Q: What does MACE-MPA-0 (machine-learned potential) give for θ-Al2O3(100) surface (thickness t = 11.6 Å)?
A: The γ_surf is 0.63 J/m2.
When Al2O3 (phase not stated) is measured, the mean surface energy is 0.9 J/m².

Task: estimate the SevenNet-0 (machine-learned potential) result for ordered Hf0.5Ti0.5O2(001) surface [P2/c] (thickness t = 5.0 Å).
Answer: γ_surf 1.02 J/m2

Q: What does PET-MAD-S 1.6 (machine-learned potential) give for the (110) surface of galena (PbS) [Fm-3m] (4.2 Å film)?
A: The γ_surf is 0.22 J/m2.

Q: What does DFT-PBEsol give for the (001) facet of TiO2 (titanium oxide) [Pnma] (thickness t = 4.5 Å)?
A: The γ_surf is 0.80 J/m2.
In experiments on TiO2 (rutile, P42/mnm), the mean surface energy is 2.2 J/m² (anhydrous surface).

Q: What does DFT-r2SCAN give for ordered Hf1.5Ti0.5NbN3(100) surface [C2/m] (thickness t = 13.4 Å) (remark: doubtful: it includes the strain energy of another functional's geometry)?
A: The γ_surf is 1.49 J/m2.

Q: What does DFT-PBE give for the (11-20) facet of CoPd intermetallic [R-3m] (thickness t = 6.7 Å)?
A: The γ_surf is 1.68 J/m2.

Q: What does DFT-r2SCAN give for the (0001) surface of CaMg2Sb2 [P-3m1] (22.4 Å film) (remark: doubtful: it includes the strain energy of another functional's geometry)?
A: The γ_surf is 0.58 J/m2.

Q: What does Stillinger-Weber (force field) give for the (110) facet of metacinnabar (HgS) (thickness t = 16.6 Å)?
A: The γ_surf is 0.66 J/m2.

Q: What does DFT (LDA) give for the (100) facet of TiMoN (titanium molybdenum nitride) [I-4m2] (thickness t = 6.4 Å) (remark: doubtful: it includes the strain energy of another functional's geometry)?
A: The γ_surf is 2.39 J/m2.

Task: estimate the AM05 result for C-type Lu2Si2O7(110) surface (thickness t = 5.3 Å) (remark: doubtful: it includes the strain energy of another functional's geometry).
Answer: γ_surf 1.22 J/m2

Task: estimate the SevenNet-0 (machine-learned potential) result for the (001) facet of CaBi2 intermetallic [Cmcm] (thickness t = 9.1 Å).
Answer: γ_surf 0.31 J/m2

Task: estimate the DFT-PBEsol result for the (100) facet of TiIrO4 (titanium iridium oxide) [Cmmm] (thickness t = 12.8 Å).
Answer: γ_surf 1.44 J/m2

Q: What does PW91 give for the (100) facet of KAlF4 (potassium aluminum fluoride) [I-4m2] (thickness t = 11.0 Å) (remark: doubtful: it includes the strain energy of another functional's geometry)?
A: The γ_surf is 0.25 J/m2.

Q: What does DFT-PBE give for the (100) surface of CoAgAl [I4mm] (4.4 Å film)?
A: The γ_surf is 1.72 J/m2.

Task: estimate the PET-OMat-S (machine-learned potential) result for the (10-10) surface of YSc2N3 [P-3m1] (5.6 Å film).
Answer: γ_surf 2.65 J/m2

Q: What does DFT-PBE give for Pt3S2Se4(010) surface [Cm] (thickness t = 5.6 Å) (remark: doubtful: it includes the strain energy of another functional's geometry)?
A: The γ_surf is 0.87 J/m2.

Task: estimate the DFT-PBEsol result for the (110) facet of MoRuSi (molybdenum ruthenium silicide) [F-43m] (thickness t = 10.2 Å).
Answer: γ_surf 2.71 J/m2

Q: What does PET-MAD-S 1.6 (machine-learned potential) give for the (001) surface of delta′-Ti2N [I41/amd] (4.4 Å film)?
A: The γ_surf is 1.92 J/m2.

Task: estimate the PET-MAD-S 1.6 (machine-learned potential) result for FeB-type HfSi(001) surface [Pnma] (thickness t = 10.4 Å).
Answer: γ_surf 2.40 J/m2

Q: What does DFT-PBEsol give for the (010) surface of AlGa5P6 [Cm] (5.8 Å film) (remark: doubtful: it includes the strain energy of another functional's geometry)?
A: The γ_surf is 0.94 J/m2.

Task: estimate the PET-MAD-S 1.6 (machine-learned potential) result for the (100) surface of HfO2 [Pca21] (10.6 Å film).
Answer: γ_surf 1.52 J/m2

Task: estimate the PBE+D3(BJ) result for beta-Si3N4(0001) surface [P6_3/m] (thickness t = 7.3 Å) (remark: doubtful: it includes the strain energy of another functional's geometry).
Answer: γ_surf 3.06 J/m2
Measurements on Si3N4 (phase not stated) find a mean surface energy of 1.8 J/m² (clean powder).

Q: What does DFT-PBE give for PtPdGeSi(100) surface [Pmn2_1] (thickness t = 7.2 Å)?
A: The γ_surf is 1.21 J/m2.

Q: What does PET-OMat-S+D3(BJ) (machine-learned potential) give for the (11-20) surface of MgCdSe2 [P3m1] (6.5 Å film)?
A: The γ_surf is 0.52 J/m2.

Q: What does DFT-PBE give for the (11-20) facet of MgZn2O3 (magnesium zinc oxide) [P3m1] (thickness t = 6.4 Å) (remark: doubtful: it includes the strain energy of another functional's geometry)?
A: The γ_surf is 1.14 J/m2.

Q: What does r2SCAN+rVV10 give for WC-type NbN(11-20) surface (thickness t = 8.8 Å)?
A: The γ_surf is 3.54 J/m2.

Q: What does MEAM (force field) give for the (110) surface of Pt [Fm-3m] (9.8 Å film)?
A: The γ_surf is 2.19 J/m2.
Measurements on Pt (Fm-3m) find a mean surface energy of 2.28 J/m² (polycrystal).

Task: estimate the DFT-PBEsol result for the (11-20) facet of Hf2PtNiGe2 (hafnium platinum nickel germanide) [R3m] (thickness t = 4.2 Å).
Answer: γ_surf 2.07 J/m2

Q: What does WC give for the (001) surface of α-cristobalite SiO2 [P41212] (7.0 Å film) (remark: doubtful: it includes the strain energy of another functional's geometry)?
A: The γ_surf is 2.01 J/m2.
Experimentally, SiO2 (phase not stated) has a mean surface energy of 0.307 J/m² (silica).

Q: What does DFT-PBE give for ordered Cd0.5Zn0.5O(11-20) surface [P3m1] (thickness t = 5.2 Å)?
A: The γ_surf is 0.68 J/m2.

Q: What does PET-MAD-S 1.6+D3(BJ) (machine-learned potential) give for zinc blende CdS(110) surface [F-43m] (thickness t = 16.8 Å)?
A: The γ_surf is 0.58 J/m2.

Task: estimate the r2SCAN+D3(BJ)-ATM result for the (001) facet of Mo4GaS8 (molybdenum gallium sulfide) [F-43m] (thickness t = 14.5 Å) (remark: doubtful: it includes the strain energy of another functional's geometry).
Answer: γ_surf 0.60 J/m2